Formula; Symmetry; System; Method; Remark; Electron effective mass [m_0]
CdSnMg2O4; Pmm2, No. 25; -; LMBJ; -; 0.53
BaPb4Se5; Immm, No. 71; -; SCAN; doubtful; 0.34
Pd2PtCd2S8; C2/m, No. 12; -; r2SCAN meta-GGA; doubtful; 0.67
MgSc2S4; R-3m, No. 166; strained +5.4% in shear between [11-20] and [1-100]; r²SCAN+D3(BJ); -; 1.46
CuTeAsSe; R3m, No. 160; -; r2SCAN meta-GGA; -; 0.35
SnClI; Pnma; -; r²SCAN+rVV10; -; 0.47
Al5PAs2Sb2; I-4m2; on the lattice of Ga5PAs2Sb2; rSCAN; -; 0.24
WMo3S6Se2; Imm2, No. 44; under 0.5 GPa; r²SCAN+rVV10; -; 0.62
CH8N4O4S; P-1, No. 2; under 0.5 GPa; r²SCAN+rVV10; doubtful; 5.12
CsCrSb2S7; C2, No. 5; -; r2SCAN meta-GGA; -; 0.39
Mg2Zn3SSe4; R3m; -1.5% biaxial strain in the (10-10) plane; DFT (PBEsol); -; 0.15
BaAu2SnTe3Se; P1, No. 1; -; HISS; -; 0.35